Simulation summary

Task: estimate the r2SCAN result for AlNi₃La₂Si₄ (P4̄m2, no. 115).
Answer: field gradient Vzz (La) 6.37 ×10²¹ V/m², field gradient's asymmetry (La) 0.48, quadrupole coupling size (La) 31.7 MHz, highest NQR line (La) 6.64 MHz, field gradient Vzz (Al) -1.46 ×10²¹ V/m² and field gradient's asymmetry (Al) 0.00

Task: estimate the r2SCAN result for RuZr₆As₂ (P6̄2m, no. 189).
Answer: width of hyperbolic range 0.00 eV and mean interband ε2 from 800 to 2500 nm 40

Task: estimate the HSE06 result for VCeF₆ (C2/m, no. 12).
Answer: sizes of the largest moments within atomic spheres (V) 1.55 μB and sizes of the largest moments within atomic spheres (Ce) 0.94 μB

Q: What does r²SCAN+U+rVV10 give for CrBiRbI₆ (C2, no. 5)?
A: The electron density of states mass is 5.4 m_e, the effective density of conduction states at 300 K is 3.1e+20 per cm³, the distance to the next conduction band of its spin is 0.81 eV, the hole density of states mass is 13 m_e, the effective density of valence states at 300 K is 1.1e+21 per cm³ and the distance to the next valence band of its spin is 0.79 eV.